DFT results

Ta substituting for Rh at the Σ5 (310)[001] symmetric tilt grain boundary in CsCl-type RhAl (one solute atom per 0.84 nm²) was studied in RPBE (remark: not checked against measurements), where its change in ideal work of separation per segregant atom, Rice-Wang thermodynamic model, segregant remaining at its as-fractured site (negative if embrittling) equals 0.88 eV.
Within r2SCAN+rVV10, a tetragonal BaTiO₃(001) film (space group P4mm) between two short-circuited RuO₂-terminated SrRuO₃(001) electrodes (17 cation planes thick, ending in BaO, cubic perovskite SrRuO3 strained to fit the film, abrupt single-domain model, with La in place of all the outermost cations at its top interface, polarized away from the top interface, planes counted from the interface that the polarization points away from) (remark: not checked against measurements) is found to have a cation–anion polar displacement along the film normal in cation plane 7 of 0.11 Å, a cation–anion polar displacement along the film normal in cation plane 8 of 0.13 Å, a cation–anion polar displacement along the film normal in cation plane 9 of 0.11 Å, a cation–anion polar displacement along the film normal in cation plane 10 of 0.13 Å, a cation–anion polar displacement along the film normal in cation plane 11 of 0.11 Å and a cation–anion polar displacement along the film normal in cation plane 12 of 0.13 Å.
Within rev-vdW-DF2, Mg_Sc in Al₃Sc(111) (Al/Sc-terminated, site depth 0.2 Å) (remark: this method missed its lab check on pure metals) is found to have an E_f(Mg_Sc) with respect to solid Mg and Sc of 1.32 eV and a ΔE_seg (this site minus the equivalent site at 4.9 Å depth) of -0.84 eV.
Within HSE06 hybrid DFT, interstitial Si in 4H-SiC [P63mc] (4H polytype, charge +3, spin 1/2, about C3v symmetry, nucleus: C with 4 Si at 1.89 to 1.91 Å, 2.68 Å from the atom with the most spin, mean of 3 alike) (remark: this charge is never the stable one) is found to have a carbon-13 contact hyperfine coupling of 20.5 MHz, a ¹³C anisotropic hyperfine parameter b (A∥ = a + 2b) of 3.99 MHz, an integrated spin magnetization in the atom's Voronoi volume of 0.044 electrons, a s-projected spin magnetization within the atom's PAW sphere of 0.004 electrons and a p-orbital spin population in the atom's PAW sphere of 0.018 electrons.
Within DD-PBE0, substitutional N at the O site in a-InGaZnO with In:Ga:Zn = 10:1:1 (at an O site originally bonded to In at 2.15 Å, In at 2.15 Å, In at 2.21 Å, In at 2.21 Å) (remark: a learned potential made the glass; not checked against measurements, and a related check on crystals missed; a single hole may be bound too weakly; one site in one model) is found to have an effective correlation energy U of -0.10 eV.
Within r2SCAN+rVV10, initially bare wurtzite ZnO(10-10), after adsorbing 8.9 HBr per nm² (1.34 nm² cell) (remark: a rebuilt layer, which a real surface needn't reach) is found to have a mean Bader charge before the modification, lifted surface Zn bonded to 4 Br of the added atoms of 1.24 e and a mean q_Bader(Zn) after modification, lifted surface Zn bonded to 4 added Br atoms of 1.04 e.
Within transition-state theory on ωB97M-V//r2SCAN+rVV10, p-toluidine adsorbed on a-Si₃N₄ with 4.3 NH₂/nm² and 4.3 NH/nm² (1.16 nm² cell) (remark: not checked against measurements; one patch of a glass that a learned potential made; the slab has a lower form) is found to have an Arrhenius activation energy of molecular desorption at 250 °C of 0.83 eV, a base-10 logarithm of the rate constant for desorption of the intact molecule in s⁻¹ at 150 °C of 8.0, a base-10 logarithm of the rate constant for desorption of the intact molecule in s⁻¹ at 250 °C of 9.9, a base-10 logarithm of the rate constant for desorption of the intact molecule in s⁻¹ at 350 °C of 11.2 and a base-10 logarithm of the rate constant for desorption of the intact molecule in s⁻¹ at 450 °C of 12.1.
the aqueous conversion of [Co(HO2)(O2)(H2O)4] (octahedral, quintet, ligand bound by 2 O, protonated at O) to [Co(HO2)(O2)(H2O)3] (trigonal bipyramidal, quintet, ligand bound by 2 O, protonated at O) (balanced by liquid water; ligand, in any protonation state: peroxide) was studied in r2SCAN-D4/SMD//B3LYP-D4 with no outer waters (remark: not checked against measurements; a ligand is largely a radical, so the oxidation state is only formal), where its standard-state Gibbs free energy change (25 °C) equals 13.5 kJ/mol.
Within r2SCAN meta-GGA, solute Si atoms in cubic niobium [Im3̄m, cubic] (remark: this method missed its lab check on differences between solutes) is found to have an activation energy for vacancy-mediated diffusion at equilibrium, referenced to the most stable site of 3.34 eV.
the aqueous cleavage of the Si-Si bond of SiH2(OH)-SiH2BH3⁻ (a cluster model of boron-doped silicon) by F⁻ (3 further explicit waters, etchant at 1 mol/L, an alternative to the lowest path found, associative path) was studied in DLPNO-CCSD(T)/CBS//B3LYP-D4 plus ωB97M-V/SMD solvation (remark: this method missed its lab check; rough, as a constrained structure stands in for a saddle; continuum solvation is poor at so high a charge), where its Δ‡G at 25 °C (greatest increase from the reactants or any preceding local minimum) equals 134.4 kJ/mol.
A Ga atom (bonded to 5 O; to 4 O without the defect; 2.49 Å from the defect) at interstitial H (charge -1; as a hydroxyl; nearest metals Ga at 2.5 Å, Ga at 2.5 Å, Ga at 2.5 Å, In at 2.5 Å and Ga at 3.1 Å) in amorphous In-Ga mixed oxide with a molar In-to-Ga ratio of 1:1 was studied in r2SCAN meta-GGA (remark: such values missed their lab check; a learned potential made the glass; metals trap two of the electrons, and in HSE06 such forms are almost never as stable as charge +1; includes a lasting rearrangement of the glass), where its ⁷¹Ga QCC (C_Q) equals 11.5 MHz and its EFG asymmetry parameter η equals 0.18.
Within DD-r2SCAN, a vacancy of Si next to interstitial H in diamond cubic Si [Fd-3m] (in its lowest form at each charge) (remark: the spin is unsure) is found to have a V_rel (q = -1, EF = VBM) of -7.1 Å3, a defect relaxation volume in charge state -1 at EF = E_CBM of -4.3 Å3, a strain derivative of the defect formation energy, dE_f/dε, for biaxial tension in the (001) plane, q = -1, EF at the VBM of 55 meV/%, a strain derivative of the defect formation energy for uniaxial stress along [110] (tensile strain positive), charge state -1, EF at the VBM, minimum over defect orientations of -2 meV/% and a maximum strain derivative of the defect formation energy over orientations, uniaxial tension along [110], charge state -1, Fermi level at the VBM of 54 meV/%.